Simulation summary

Formula  System  Theory  Remark  Result
clean cubic TaN(100) in a distorted geometry  surface Ta atom (bonded to 4 N, and to Se of the adsorbate; 0.6 Å below the adsorbate-free surface's top heavy atom) beside reacted H2Se (split into HSe (on Ta) and H (on N)), at a coverage of 0.65/nm²  RPBE ΔSCF on r2SCAN+rVV10 geometries  its lab check passed, but had no case like this; the thin slab distorts; the surface is metastable, as it has a lower form; the slab is probably too thin, so it may be 0.4 eV off; its calibration, in a metal, may not carry over; other products may be lower  EB(Ta 4f7/2) (EF = 0, calibrated to one experimental line) 23.30 eV
bare Ta(110) surface  surface Ta atom (bonded to H and 10 Ta, and to Si of the adsorbate; 0.1 Å above the adsorbate-free surface's top heavy atom; Ta-Ta 2.75 to 3.60 Å, Ta-adsorbate Si 2.50 Å) beside reacted SiH3(NiPr2) (split into C6H14NSi (on Ta) and 3 × H (on Ta)), at a coverage of 0.81/nm²  r2SCAN ΔSCF on r2SCAN+rVV10 geometries  its lab check passed, but had no case like this; other products may be lower  EB(Ta 4f7/2) (EF = 0, calibrated to one experimental line) 21.85 eV; Ta 4f7/2 core-level shift with respect to the substrate line 0.28 eV; initial-state contribution to the Ta 4f7/2 core-level shift relative to the substrate peak 0.29 eV; Ta 4f7/2 core-level shift from the substrate line (final-state part only) -0.01 eV